First-principles data

With ωB97X-D3(BJ), we obtain for In(C2H5)Cl2 + Zn(C2H5)2 → In(C2H5)2Cl + Zn(C2H5)Cl (gas-phase ligand exchange) a length of the newly formed In–C bond in the first product of 2.14 angstrom, a MBO(In–C) for the new bond in the first product of 1.01, a Hirshfeld atomic charge of indium in product 1 of 0.60 e, a distance between the newly bonded Zn and Cl atoms in the second product of 2.11 angstrom, a Mayer's bond order for the new zinc-chlorine bond in the second-listed product of 1.02 and a Hirshfeld atomic charge of Zn in the second reaction product of 0.50 e.